DFT results

| Crystal | Symmetry | Method | Result |
|---|---|---|---|
| SC16 GaAs | - | r2SCAN | percentage of solar radiation absorbed by an opaque slab 57 %; light transmittance τv of a 10 nm layer 25 %; average interband ε₂ between 800 and 2500 nm 3.1 |
| Sc2Sr2Ge2O | I4/mmm | r2SCAN | percentage of solar radiation absorbed by an opaque slab 59 %; light transmittance τv of a 10 nm layer 38 %; hyperbolic window width 0.00 eV; average interband ε₂ between 800 and 2500 nm 13 |
| NiNb2S5 | Cmcm | r2SCAN+rVV10 | percentage of solar radiation absorbed by an opaque slab 62 %; light transmittance τv of a 10 nm layer 35 %; hyperbolic window width 0.00 eV; average interband ε₂ between 800 and 2500 nm 8.6 |
| GaRhBa | P4/nmm | r2SCAN+rVV10 | percentage of solar radiation absorbed by an opaque slab 48 %; light transmittance τv of a 10 nm layer 29 %; hyperbolic window width 0.00 eV; average interband ε₂ between 800 and 2500 nm 30 |
| ordered Hg0.75Cd0.25Te | P-43m | r2SCAN+rVV10 | percentage of solar radiation absorbed by an opaque slab 66 %; light transmittance τv of a 10 nm layer 36 %; average interband ε₂ between 800 and 2500 nm 3.4 |
| Cu3MgFe4O12 | Im-3 | r2SCAN+U | percentage of solar radiation absorbed by an opaque slab 68 %; light transmittance τv of a 10 nm layer 56 %; average interband ε₂ between 800 and 2500 nm 11 |
| Sn3CuBa2 | Fmmm | r2SCAN | percentage of solar radiation absorbed by an opaque slab 55 %; light transmittance τv of a 10 nm layer 32 %; hyperbolic window width 0.00 eV; average interband ε₂ between 800 and 2500 nm 18 |
| AgYSi | Pnma | r2SCAN | percentage of solar radiation absorbed by an opaque slab 49 %; light transmittance τv of a 10 nm layer 21 %; hyperbolic window width 0.00 eV; average interband ε₂ between 800 and 2500 nm 19 |
| ordered In0.5Ga0.5O | R-3m | r2SCAN | percentage of solar radiation absorbed by an opaque slab 64 %; light transmittance τv of a 10 nm layer 32 %; hyperbolic window width 0.00 eV; average interband ε₂ between 800 and 2500 nm 7.4 |
| Mo3Zn3C | Fd-3m | r2SCAN | percentage of solar radiation absorbed by an opaque slab 41 %; light transmittance τv of a 10 nm layer 18 %; average interband ε₂ between 800 and 2500 nm 52 |
| Zn4NaSb3 | P63/mmc | r2SCAN | percentage of solar radiation absorbed by an opaque slab 60 %; light transmittance τv of a 10 nm layer 31 %; hyperbolic window width 0.00 eV; average interband ε₂ between 800 and 2500 nm 2.4 |
| SrRaAs6 | Cm | r2SCAN+rVV10 | percentage of solar radiation absorbed by an opaque slab 64 %; light transmittance τv of a 10 nm layer 36 %; hyperbolic window width 0.00 eV; average interband ε₂ between 800 and 2500 nm 3.7 |
| CdGeBi2 | I-42d | r2SCAN+rVV10 | percentage of solar radiation absorbed by an opaque slab 54 %; light transmittance τv of a 10 nm layer 28 %; hyperbolic window width 0.00 eV; average interband ε₂ between 800 and 2500 nm 22 |
| BaSr5Bi4 | C2/m | r2SCAN+rVV10 | percentage of solar radiation absorbed by an opaque slab 66 %; light transmittance τv of a 10 nm layer 39 %; hyperbolic window width 0.00 eV; average interband ε₂ between 800 and 2500 nm 2.2 |
| Ag5S2F | Cm | r2SCAN | percentage of solar radiation absorbed by an opaque slab 68 %; light transmittance τv of a 10 nm layer 49 %; hyperbolic window width 0.00 eV; average interband ε₂ between 800 and 2500 nm 6.5 |
| K2Sc2Sb2S | I4/mmm | r2SCAN+rVV10 | percentage of solar radiation absorbed by an opaque slab 67 %; light transmittance τv of a 10 nm layer 43 %; hyperbolic window width 0.00 eV; average interband ε₂ between 800 and 2500 nm 4.3 |
| ErAsSe | Pnma | r2SCAN | percentage of solar radiation absorbed by an opaque slab 55 %; light transmittance τv of a 10 nm layer 36 %; hyperbolic window width 0.00 eV; average interband ε₂ between 800 and 2500 nm 21 |
| AuScSi | Pnma | r2SCAN | percentage of solar radiation absorbed by an opaque slab 48 %; light transmittance τv of a 10 nm layer 21 %; hyperbolic window width 0.00 eV; average interband ε₂ between 800 and 2500 nm 25 |
| Hf2Rh5P | Pbam | r2SCAN | percentage of solar radiation absorbed by an opaque slab 46 %; light transmittance τv of a 10 nm layer 18 %; hyperbolic window width 0.00 eV; average interband ε₂ between 800 and 2500 nm 35 |
| PbAgY | P-62m | r2SCAN | percentage of solar radiation absorbed by an opaque slab 48 %; light transmittance τv of a 10 nm layer 20 %; hyperbolic window width 0.00 eV; average interband ε₂ between 800 and 2500 nm 22 |
| GaSr2Br | P21/m | r2SCAN+rVV10 | percentage of solar radiation absorbed by an opaque slab 59 %; light transmittance τv of a 10 nm layer 42 %; hyperbolic window width 0.00 eV; average interband ε₂ between 800 and 2500 nm 14 |
| Ag6BaSe4 | P-6m2 | r2SCAN | percentage of solar radiation absorbed by an opaque slab 69 %; light transmittance τv of a 10 nm layer 50 %; hyperbolic window width 0.00 eV; average interband ε₂ between 800 and 2500 nm 5.3 |
| GaMgLaGe2 | P3m1 | r2SCAN | percentage of solar radiation absorbed by an opaque slab 49 %; light transmittance τv of a 10 nm layer 22 %; hyperbolic window width 0.00 eV; average interband ε₂ between 800 and 2500 nm 19 |
| BC8 Si | - | r2SCAN | percentage of solar radiation absorbed by an opaque slab 55 %; light transmittance τv of a 10 nm layer 25 %; average interband ε₂ between 800 and 2500 nm 2.1 |